Computed values

When IrNi3Ge2 (space group Pmc2_1) is calculated with DFT (r2SCAN), the shear modulus is 59 GPa and the Young's modulus is 161 GPa.
When O_{i} in Ti4N5 (space group I4/m) is calculated with DFT (r2SCAN), the volume that one added O atom takes up is 8.1 Å³ and the change of the cell's net moment with one O atom added is 0.00 μB.
When Y4Ra3O9 (space group R-3) is calculated with hybrid DFT (HSE06), the computed least direct gap is 4.64 eV.
When v_{Te}^0 in Ga2SiTe (space group P-3m1) (Te-rich) is calculated with r2SCAN+rVV10, the formation energy is 2.61 eV.
When Ru3CoSc4 (space group I4/mmm) is calculated with DFT (r2SCAN), the volume is 16.2 Å³ per atom.
When the (101) SnPdPr surface (space group Pnma) is calculated with RPBE, the adsorption energy of whole N2 in RPBE is -0.17 eV.
When SnAu2Na3 (space group Fmm2) is calculated with a learned potential, on slabs that it relaxed and DFT didn't, the mean surface energy of the equilibrium shape, from slabs that a learned potential relaxed and DFT didn't is 0.49 J/m², the share of the equilibrium shape on its main form of face, from slabs that a learned potential relaxed and DFT didn't is 42 %, the flatness of the equilibrium shape, from slabs that a learned potential relaxed and DFT didn't is 1.133, the elongation of the equilibrium shape, from slabs that a learned potential relaxed and DFT didn't is 1.02 and the sphericity of the equilibrium shape, from slabs that a learned potential relaxed and DFT didn't is 0.93.
When Tl2O (space group R-3m) is calculated with r2SCAN+rVV10 (remark: no self-trapped carrier was found), the hole self-trapping energy is 0.00 eV.
We ran DFT (r2SCAN) on Lu5Si4 (space group P4_12_12) and found that its formation energy is -0.79 eV per atom.
When Mg2SCl2 (space group P-3m1) is calculated with hybrid DFT (HSE06), the computed band gap is 5.13 eV.
When Na4GaTiSi2O8(PO4) (space group Cc) is calculated with DFT (r2SCAN), the magnetic moment is 0.00 μB per atom.
When the (010) surface of Bi7AuGe8Te20 (space group Cm) is calculated with r2SCAN+rVV10, the surface energy is 0.53 J/m².
When Rb2Tl2V2O7 (space group P-3m1) is calculated with DFT (r2SCAN), the magnetic moment is 0.00 μB per atom.
We ran DFT (r2SCAN) on the (20-3) Zn2Zr4O surface (space group C2/m) and found that its work function is 3.61 eV.
We ran DFT (r2SCAN) on InSc3S6 (space group I4_1/amd) and found that its formation energy is -1.83 eV per atom.
We ran DFT (r2SCAN) on ZnNi4La2Sb3 (space group P-4m2) and found that its formation energy is -0.70 eV per atom.
We ran r2SCAN+rVV10 on BiLaO2Br2 (space group Cm) (no spin) and found that its computed least direct gap is 3.39 eV.
When Pd72LiSi23 (space group P1) is calculated with DFT (r2SCAN), the density is 9.94 g/cm³, the energy above competing phases is 5 meV/atom, the cohesive energy is 4.80 eV/atom and the states at Fermi level is 0.24 per eV per atom.
We ran DFT (r2SCAN) on AgCd2AlSe4 (space group I-42m) and found that its density is 5.26 g/cm³, its energy above competing phases is -1 meV/atom and its cohesive energy is 3.10 eV/atom.
We ran r2SCAN+rVV10 on ordered GeTe0.5Se0.5 (space group Pm) and found that its shear modulus is 25 GPa and its Young's modulus is 61 GPa.
When In20Bi11AgSe48 (space group P1) is calculated with r2SCAN+rVV10, the formation energy is -0.49 eV per atom.
When Sc2ZnAl3Ge4 (space group Pm) is calculated with DFT (r2SCAN), the magnetic moment is 0.00 μB per atom.
We ran hybrid DFT (HSE06) on LiSi2P3 (space group Cc) and found that its computed least direct gap is 1.54 eV, its density is 2.31 g/cm³ and its energy above competing phases is 13 meV/atom.
We ran hybrid DFT (HSE06) on BaO3 (space group Aea2) and found that its magnetic moment is 0.00 μB per atom.